First-principles data

| crystal | space group | functional | formation energy [eV atom⁻¹] |
|---|---|---|---|
| Pd5Zn | Cmmm | DFT (PBEsol) | -0.2 |